First-principles data

SiO2/Si3N4 (model 2), Si atom (bonded to 4 N at 1.69 to 1.78 Å; 6.4 Å into the amorphous Si3N4 from the interface) in a stack by r²SCAN ΔSCF on HSE06 geometries (remark: atoms' shifts narrowly missed their lab check; one small model of the interface; the frozen core made Si's shifts 12% too large in test molecules) → Si 2p core-level shift with respect to the mean binding energy in the a-Si3N4 interior 0.28 eV
HfO2/SiO2 on Si(001) (model 2), Si atom (bonded to 4 O at 1.60 to 1.63 Å; 2.2 Å into the amorphous SiO2 from the Si/SiO2 interface at the channel's lower face) in a stack by PBEsol ΔSCF on HSE06 geometries (remark: atoms' shifts narrowly missed their lab check; one small model of the interface; the frozen core made Si's shifts 12% too large in test molecules; includes this model's interface dipole) → Si 2p BE shift (reference: mean Si⁰ peak position inside the Si layer) 3.40 eV, ΔE_B(Si 2p, initial state) relative to the Si interior mean 1.43 eV, final-state part of the Si 2p CLS (vs. Si interior mean) 1.97 eV
nitrided SiO2 on Si(110), Si atom (bonded to 2 O at 1.60 to 1.61 Å and 2 N at 1.69 to 1.73 Å; 0.8 Å into the amorphous SiO2 from the interface) in a stack by HSE06 ΔSCF (remark: atoms' shifts narrowly missed their lab check; one small model of the interface; the frozen core made Si's shifts 12% too large in test molecules; includes this model's interface dipole) → Si 2p BE shift (reference: mean Si⁰ peak position inside the Si layer) 2.43 eV
silicon (Si), nearest-neighbor N_Si–C_i pair, charge -1, atom: Si with 1 N at 1.76 Å, 1 C at 1.94 Å and 2 Si at 2.38 to 2.65 Å, 1.8 Å from the defect by HSE06 ΔSCF on r²SCAN geometries (remark: such values missed their lab check; one k-point can split like atoms by about 0.3 eV; the frozen core may make Si's shifts 10 to 20% too large) → ΔBE(Si 2p) vs. defect-free bulk -0.27 eV